Calculated properties

HSE06 predicts that MnO$_4$Sc$_2$ (Fd$\bar{3}$m) has a total magnetic moment per atom of 0.00 Bohr magnetons per atom.
HSE06 gives Mg3ZnS4 (P-43m) a theoretical direct band gap of 4.14 eV.
r2SCAN gives AlB2-type magnesium diboride (P6/mmm) an elongation at peak tensile stress of 20 % and a c-axis ideal tensile strength σ$_{ideal}$ of 30.3 GPa.
r2SCAN+U predicts that Y2Cu2O5 (Pnma) has a mass per unit volume of 5.16 g/cm³ and an energy relative to the most stable decomposition products of 49 meV atom⁻¹.